Simulation summary

crystal	symmetry	case	method	remark	result
gallium nitride	P63mc, No. 186	cleavage through a sheet of interstitial H in the (10-10) plane, hexagonal wurtzite, hydrogen sheet concentration 3.02 atoms per nm² or 1 for every 2 primitive 2D cells, uncharged cell, split between atomic planes spaced 1.84 Å, each surface exposing both Ga and N	DFT (r2SCAN)	-	traction (at a rigid opening of 0.25 Å) 24.2 GPa; traction (at a rigid opening of 0.45 Å) 27.7 GPa; traction (at a rigid opening of 0.65 Å) 25.9 GPa; traction (at a rigid opening of 0.9 Å) 20.1 GPa; traction (at a rigid opening of 1.4 Å) 7.73 GPa; traction (at a rigid opening of 2.2 Å) 2.03 GPa
molybdenum disilicide	I4/mmm, No. 139	cleavage through a sheet of Sc on Mo sites in the (001) plane, C11b-type structure, Sc coverage 2.44 nm⁻² (1 per 4 in-plane primitive cells), neutral supercell, cut across a 1.33 Å interplanar gap, both faces Si-terminated	DFT (r2SCAN)	-	traction (at a rigid opening of 2.2 Å) 4.80 GPa
TaN	P-6m2	cleavage through a sheet of Pt on Ta sites in the (10-10) plane, WC-type structure, 2.95 Pt per nm² or 1 per 4 primitive cells of the plane, neutral cell, cut between atomic planes 1.70 Å apart, with N outermost on one side and Ta on the other	DFT (r2SCAN)	r2SCAN probably overstates the clean faces' magnetism	traction (at a rigid opening of 0.25 Å) 34.7 GPa; traction (at a rigid opening of 0.45 Å) 42.0 GPa; traction (at a rigid opening of 0.65 Å) 39.8 GPa; traction (at a rigid opening of 0.9 Å) 31.7 GPa; traction (at a rigid opening of 1.4 Å) 9.36 GPa; traction (at a rigid opening of 2.2 Å) 2.45 GPa
silicon carbide	P63mc, No. 186	cleavage on the (01-12) plane, 4H polytype, a corrugated cut whose sides interlock by 0.10 Å, with C outermost on one side and Si on the other	DFT (r2SCAN)	-	traction (at a rigid opening of 1.05 Å) 55.1 GPa; traction (at a rigid opening of 1.4 Å) 31.2 GPa; traction (at a rigid opening of 1.9 Å) 10.7 GPa; traction (at a rigid opening of 2.6 Å) 2.24 GPa; traction (at a rigid opening of 3.6 Å) 0.58 GPa
lead	Fm-3m, No. 225	cleavage on the (110) plane, fracture between adjacent planes of atoms initially 1.77 Å apart	DFT (r2SCAN)	-	traction (at a rigid opening of 0.15 Å) 1.90 GPa; traction (at a rigid opening of 0.3 Å) 3.04 GPa; traction (at a rigid opening of 0.45 Å) 3.70 GPa; traction (at a rigid opening of 0.6 Å) 4.03 GPa; traction (at a rigid opening of 0.8 Å) 4.16 GPa; traction (at a rigid opening of 1.05 Å) 4.00 GPa
cobalt	P63/mmc, No. 194	cleavage through a sheet of interstitial B in the (0001) plane, B coverage 4.78 atoms nm⁻² or 1 per 4 primitive 1×1 cells, no net cell charge, cleavage through a 1.98 Å interlayer gap	DFT-PBEsol	-	traction (at a rigid opening of 0.25 Å) 28.1 GPa; traction (at a rigid opening of 0.45 Å) 36.7 GPa; traction (at a rigid opening of 0.58 Å) 37.9 GPa; traction (at a rigid opening of 0.65 Å) 37.7 GPa; traction (at a rigid opening of 0.9 Å) 33.3 GPa; traction (at a rigid opening of 1.4 Å) 19.8 GPa
zirconium carbide	Fm-3m, No. 225	cleavage on the (111) plane, interlayer spacing 1.36 Å at the cut, Zr termination on one face and C on the other	DFT (r2SCAN)	r2SCAN probably overstates the clean faces' magnetism	traction (at a rigid opening of 1.9 Å) 23.5 GPa; traction (at a rigid opening of 3.6 Å) 1.24 GPa
ruthenium	P63/mmc, No. 194	cleavage through a sheet of Ag on Ru sites in the (0001) plane, Ag coverage 3.95 atoms nm⁻² or 1 per 4 primitive 1×1 cells, no net cell charge, cleavage through a 2.13 Å interlayer gap	DFT (r2SCAN)	-	traction (at a rigid opening of 0.25 Å) 27.8 GPa; traction (at a rigid opening of 0.45 Å) 33.2 GPa; traction (at a rigid opening of 0.53 Å) 33.5 GPa; traction (at a rigid opening of 0.65 Å) 32.8 GPa; traction (at a rigid opening of 0.9 Å) 28.7 GPa; traction (at a rigid opening of 1.4 Å) 17.8 GPa
lithium tantalate	R3c, No. 161	cleavage on the (11-20) plane, LiNbO3 structure type, corrugated cleavage plane, 0.72 Å interlock, both surfaces O-terminated	DFT (r2SCAN)	-	traction (at a rigid opening of 1.4 Å) 19.4 GPa; traction (at a rigid opening of 1.9 Å) 10.2 GPa; traction (at a rigid opening of 2.6 Å) 3.55 GPa; traction (at a rigid opening of 3.6 Å) 0.87 GPa
niobium trialuminide	I4/mmm, No. 139	cleavage on the (101) plane, D0₂₂-type, symmetric Al termination, interplanar gap at the cut 0.87 Å	DFT (r2SCAN)	r2SCAN probably overstates the clean faces' magnetism	traction (at a rigid opening of 1.05 Å) 24.7 GPa; traction (at a rigid opening of 1.4 Å) 18.5 GPa; traction (at a rigid opening of 1.9 Å) 10.4 GPa; traction (at a rigid opening of 2.6 Å) 4.51 GPa; traction (at a rigid opening of 3.6 Å) 1.34 GPa
GaNi	Pm-3m, No. 221	cleavage on the (111) plane, interlayer spacing 0.83 Å at the cut, Ga termination on one face and Ni on the other	DFT (r2SCAN)	-	traction (at a rigid opening of 0.15 Å) 12.4 GPa; traction (at a rigid opening of 0.3 Å) 18.2 GPa; traction (at a rigid opening of 0.45 Å) 20.7 GPa; traction (at a rigid opening of 0.55 Å) 21.1 GPa; traction (at a rigid opening of 0.6 Å) 21.0 GPa; traction (at a rigid opening of 0.8 Å) 20.4 GPa
Ir	Fm-3m	cleavage through a sheet of interstitial H in the (111) plane, 7.82 H per nm² or 1 per 2 primitive cells of the plane, neutral cell, cut between atomic planes 2.22 Å apart	DFT (r2SCAN)	-	traction (at a rigid opening of 2.2 Å) 2.68 GPa
titanium nitride	Fm-3m, No. 225	cleavage through a sheet of interstitial C in the (100) plane, areal density of C 2.79 per nm² (1 every 4 planar primitive cells), neutral cell, cut across a 2.12 Å interlayer gap, mixed Ti/N termination on each face	DFT (r2SCAN)	-	traction (at a rigid opening of 0.25 Å) 23.3 GPa; traction (at a rigid opening of 0.37 Å) 25.0 GPa; traction (at a rigid opening of 0.45 Å) 24.4 GPa; traction (at a rigid opening of 0.65 Å) 20.5 GPa; traction (at a rigid opening of 0.9 Å) 14.8 GPa; traction (at a rigid opening of 1.4 Å) 6.72 GPa
IrSi	Pnma	cleavage on the (001) plane, MnP-type structure, axes b < a < c, cut between atomic planes 0.79 Å apart, with Si outermost on both sides	DFT (r2SCAN)	r2SCAN probably overstates the clean faces' magnetism	traction (at a rigid opening of 1.05 Å) 26.5 GPa; traction (at a rigid opening of 1.4 Å) 18.4 GPa; traction (at a rigid opening of 1.9 Å) 9.66 GPa; traction (at a rigid opening of 2.6 Å) 3.51 GPa; traction (at a rigid opening of 3.6 Å) 0.91 GPa
vanadium trialuminide	I4/mmm, No. 139	cleavage on the (110) plane, D0₂₂ structure, non-symmetric cleavage between layers 1.32 Å apart (Al termination vs V,Al termination)	DFT (r2SCAN)	r2SCAN probably overstates the clean faces' magnetism	traction (at a rigid opening of 0.15 Å) 16.0 GPa; traction (at a rigid opening of 0.3 Å) 25.3 GPa; traction (at a rigid opening of 0.45 Å) 30.0 GPa; traction (at a rigid opening of 0.6 Å) 28.0 GPa; traction (at a rigid opening of 0.8 Å) 24.9 GPa; traction (at a rigid opening of 1.05 Å) 20.8 GPa
cobalt disilicide	Fm-3m, No. 225	cleavage through a sheet of S on Si sites in the (111) plane, fluorite prototype, 2.05 S/nm² or 1 per 4 primitive cells in the plane, uncharged cell, cleavage between planes with d = 1.53 Å, Si outermost on both fracture surfaces	DFT (r2SCAN)	-	traction (at a rigid opening of 0.25 Å) 24.2 GPa; traction (at a rigid opening of 0.4 Å) 26.5 GPa; traction (at a rigid opening of 0.45 Å) 26.5 GPa; traction (at a rigid opening of 0.65 Å) 24.0 GPa; traction (at a rigid opening of 0.9 Å) 18.1 GPa; traction (at a rigid opening of 1.4 Å) 5.96 GPa
indium arsenide	F-43m, No. 216	cleavage on the (100) plane, interlayer spacing 1.53 Å at the cut, In termination on one face and As on the other	DFT (r2SCAN)	-	traction (at a rigid opening of 1.4 Å) 13.0 GPa; traction (at a rigid opening of 1.9 Å) 6.60 GPa; traction (at a rigid opening of 2.6 Å) 2.44 GPa; traction (at a rigid opening of 3.6 Å) 0.60 GPa
CoSi	P213	cleavage on the (110) plane, B20 structure, cut between atomic planes 0.39 Å apart, with Si outermost on both sides	DFT (r2SCAN)	r2SCAN probably overstates the clean faces' magnetism	traction (at a rigid opening of 0.15 Å) 22.2 GPa; traction (at a rigid opening of 0.3 Å) 34.1 GPa; traction (at a rigid opening of 0.45 Å) 38.5 GPa; traction (at a rigid opening of 0.52 Å) 39.0 GPa; traction (at a rigid opening of 0.6 Å) 38.4 GPa; traction (at a rigid opening of 0.8 Å) 33.9 GPa